{"compound": "the reaction Co(iPr-dad)* → Co(CH3CH(CH3)NCHCNCH(CH3)CH3)* + H* on Si-terminated CoSi2(111)", "system": "iPr-dad: 1,4-diisopropyl-1,4-diazabutadiene", "method": "RPBE//rev-vdW-DF2", "remark": "this method puts whole depositions too far uphill", "energy change of the surface reaction, each species adsorbed on its own [eV]": -0.34}
{"compound": "otherwise H-saturated Si(001)(2×1)", "system": "reaction CH3* + H* → CH4(g) (recombinative desorption) at the two atoms of one dimer (Ge-CH3 and Ge-H), A = 2.36 nm² per surface cell", "method": "RPBE//r²SCAN+rVV10", "remark": "not checked against measurements", "net reaction energy to the desorbed, separated products [eV]": 0.54, "reaction energy ΔE before by-product desorption, products adsorbed [eV]": 0.63, "energy required to desorb the gaseous product [eV]": -0.09}
{"compound": "reaction Rh(C2H4)2(Cp)* + O* → Rh(cyclo[CCHCHCHCH])(C2H4)2* + OH* on Rh(211)", "method": "RPBE//rev-vdW-DF2", "remark": "this method puts whole depositions too far uphill", "energy change of the surface reaction, each species adsorbed on its own [eV]": -1.57}
{"compound": "reaction Ru(EtCp)(dmpd)* + O* → Ru(CH3C(CH2)CHC(CH2)CH2)(EtCp)* + OH* on Ru(10-15)", "system": "dmpd: 2,4-dimethylpentadienyl", "method": "RPBE//rev-vdW-DF2", "remark": "this method puts whole depositions too far uphill", "energy change of the surface reaction, each species adsorbed on its own [eV]": -0.22}
{"compound": "fluorine-doped silicate glass (SiOF) with 7 at% F (Si36F8O68 supercell)", "system": "reaction Si-O + HF → Si-F + H-O of one molecule with one Si-O bond, attack on Si bonded to 4 O, cleaving one typical 1.63 Å bond to O that bridges 2 Si at 130°", "method": "r²SCAN+rVV10", "remark": "this method missed its lab check on reaction energies; the glass is a bond-switching model", "Δ_rE relative to the infinitely separated molecule and glass, negative if exoergic [eV]": -0.21}
{"compound": "amorphous SiO2 with 4.1 OH/nm²", "system": "reaction O-H* + Hf(NMe2)4 → O-Hf(NMe2)3* + HNMe2 (Hf(NMe2)4 = tetrakis(dimethylamido)hafnium) at a full inhibitor layer of butanoic acid (bound by nPrCOOH + OH* → C4H7O2* + H2O; 3.4 per nm²), A = 1.45 nm² per cell", "method": "HSE06-D3(BJ)//r²SCAN+rVV10", "remark": "not checked against measurements; one patch of a glass that a learned potential made; the slab has a lower form", "adsorbed-product state energy with respect to the isolated reactants [eV]": -0.34, "reaction energy from the separated reactants to the separated products [eV]": -0.37}
{"compound": "CH3C(CH2)OH* → CH3C(CH)OH* + H* on Ni(111)", "method": "optB88-vdW//rev-vdW-DF2", "remark": "not checked against measurements", "energy change of the surface reaction, each species adsorbed on its own [eV]": -0.12}
{"compound": "bond-breaking step that turns adsorbed CO2 into adsorbed CO plus oxygen adatom on Al/Sc-terminated Al3Sc(111)", "method": "RPBE//rev-vdW-DF2", "remark": "not checked against measurements", "energy change of the surface reaction, each species adsorbed on its own [eV]": -1.64}
{"compound": "Si(100)-(2×1), with one H on each dimer atom", "system": "reaction Si-H* + SiCl4 → Si-SiCl3* + HCl, 1.18 nm² cell", "method": "HSE06-D3(BJ)//r²SCAN+rVV10", "remark": "not checked against measurements; other bonds change too", "adsorbed-product state energy with respect to the isolated reactants [eV]": -0.04, "reaction energy from the separated reactants to the separated products [eV]": 0.18, "energy of desorption of the volatile product [eV]": 0.21}
{"compound": "surface reaction CHCCH(a) → CHC(a) + CH(a) over Si-terminated IrSi(011) (axes b < a < c)", "method": "r²SCAN+rVV10//rev-vdW-DF2", "remark": "not checked against measurements", "energy change of the surface reaction, each species adsorbed on its own [eV]": 0.77}
{"compound": "bond scission in Mo(HCl)NCl2* to give MoNCl2* and HCl* on a β-Mo2N(001) slab terminated by Mo and N atoms", "method": "optB88-vdW//rev-vdW-DF2", "remark": "this method puts whole depositions too far uphill; a bond is so stretched that an adsorbate may be little more than its pieces", "energy change of the surface reaction, each species adsorbed on its own [eV]": -0.02}
{"compound": "Mo(110) with 0.9 O per nm² on its terrace", "system": "etch step *Mo + *O → MoO(g) (the Mo is an adatom, and takes O from the terrace), 1.12 nm² cell", "method": "r²SCAN+rVV10", "remark": "not checked against measurements; the open-shell product is less sure", "energy change of reaction through to fully separated products [eV]": 6.62, "E_des(product) [eV]": 6.17}
{"compound": "amorphous HfO2 with 6.7 OH/nm²", "system": "reaction O-H* + Ru(EtCp)2 → O-Ru(EtCp)* + EtCpH (Ru(EtCp)2 = bis(ethylcyclopentadienyl)ruthenium) at a full inhibitor layer of 3-hexyne (bound by hexyne + H* → C6H11*; 2.5 per nm²), A = 1.19 nm² per cell", "method": "optB88-vdW//r²SCAN+rVV10", "remark": "not checked against measurements; one patch of a glass that a learned potential made", "reaction energy from the separated reactants to the separated products [eV]": 1.48}
{"compound": "AlH2Br(a) → AlH2(a) + Br(a) on the Al-terminated (110) face of Al3Ta", "method": "RPBE//rev-vdW-DF2", "remark": "this method puts whole depositions too far uphill", "energy change of the surface reaction, each species adsorbed on its own [eV]": 0.49}
{"compound": "amorphous Si3N4 surface with 4.3 NH2 nm⁻² and 4.3 NH nm⁻²", "system": "reaction [C2H3O2]* + Mo(NMe2)4 → NMe2* + [C2H3O2]Mo(NMe2)3 (Mo(NMe2)4 = tetrakis(dimethylamido)molybdenum) at a full inhibitor layer of acetic acid (bound by AcOH + NH2* → C2H3O2* + NH3; 4.3 per nm²), less one molecule per cell,, A = 1.16 nm² per cell", "method": "HSE06-D3(BJ)//r²SCAN+rVV10", "remark": "not checked against measurements; its edge-sharing tetrahedra may be unusually reactive; one patch of a glass that a learned potential made; the slab has a lower form", "adsorbed-product state energy with respect to the isolated reactants [eV]": -1.20, "reaction energy from the separated reactants to the separated products [eV]": -0.34}
{"compound": "clean (110) surface of tungsten", "system": "reaction [C6H13S]* + Mo(CO)6 → [C6H13S]Mo(CO)5* + CO at a full inhibitor layer of hexanethiol (bound by HexSH → C6H13S* + ½ H2; 6.1 per nm²), less one molecule per cell,, A = 1.48 nm² per cell", "method": "optB88-vdW//r²SCAN+rVV10", "remark": "not checked against measurements; other bonds change too; the reference layer relaxed to a lower form", "adsorbed-product state energy with respect to the isolated reactants [eV]": -1.39, "reaction energy from the separated reactants to the separated products [eV]": 0.01}
{"compound": "clean TiN(100)", "system": "reaction Hf(MeCp)2Me(OMe) → C14H19HfO* + H* (by C-H scission, with the H going to the surface's N; Hf(MeCp)2Me(OMe) = methoxo(methyl)bis(methylcyclopentadienyl)hafnium), A = 1.16 nm² per cell", "method": "optB88-vdW//r²SCAN+rVV10", "remark": "not checked against measurements", "adsorbed-product state energy with respect to the isolated reactants [eV]": -0.42}
{"compound": "P2O5-SiO2 glass with an atomic ratio Si:P of 8:1 (model composition Si32P4O74)", "system": "reaction Si-O + HBr → Si-Br + H-O of one molecule with one Si-O bond, attack on Si bonded to 4 O, cleaving one typical 1.61 Å bond to O that bridges 2 Si at 162°", "method": "rev-vdW-DF2 on r²SCAN+rVV10 geometries", "remark": "the same calculation in r2SCAN+rVV10 missed its lab check on reaction energies; the glass is a bond-switching model; the attacked bond doesn't fully break", "Δ_rE relative to the infinitely separated molecule and glass, negative if exoergic [eV]": 1.21}
{"compound": "CH3N* dissociation to CH2N* + H* over ε-TaN(10-11) with N termination", "method": "optB88-vdW//rev-vdW-DF2", "remark": "not checked against measurements", "energy change of the surface reaction, each species adsorbed on its own [eV]": -0.42}
{"compound": "reaction Cu(hfac)2* → Cu(CF3C(O)CC(CF3)O)(hfac)* + H* on Cu(111)", "system": "hfac: hexafluoroacetylacetonate", "method": "rev-vdW-DF2", "remark": "this method puts whole depositions too far uphill", "energy change of the surface reaction, each species adsorbed on its own [eV]": 0.36}
{"compound": "cyclo[CCCH2CH2CCHCH2CH2]_ad + O_ad → cyclo[CCCH2CH2CCCH2CH2]_ad + OH_ad on the (211) surface of Ir", "method": "optB88-vdW//rev-vdW-DF2", "remark": "not checked against measurements", "energy change of the surface reaction, each species adsorbed on its own [eV]": 0.53}
{"compound": "Au(111) with 0.9 Br/nm² on the terrace", "system": "etch step *AuBr + *Br → AuBr2(g) (the Au is an adatom, and takes Br from the terrace), surface area of 1.16 nm² per cell", "method": "rev-vdW-DF2//r²SCAN+rVV10", "remark": "not checked against measurements", "E_rxn to the adsorbed product state [eV]": -0.36}
{"compound": "SiH3SiH(a) → SiH3(a) + SiH(a) on the Si-terminated (111) surface of TiSi2 with the C54 structure", "method": "r²SCAN+rVV10//rev-vdW-DF2", "remark": "not checked against measurements", "energy change of the surface reaction, each species adsorbed on its own [eV]": -0.03}
{"compound": "a-Al2O3 (F coverage: 7.2 nm⁻²)", "system": "reaction MoO2Cl2 → MoO2Cl* + Cl* at a full inhibitor layer of aniline (bound by aniline → aniline*; 0.9 per nm²), A = 1.11 nm² per cell", "method": "r²SCAN+rVV10", "remark": "not checked against measurements; in the adsorbed product the ligand only bridges to the surface; one patch of a glass that a learned potential made; the slab has a lower form", "adsorbed-product state energy with respect to the isolated reactants [eV]": -0.68}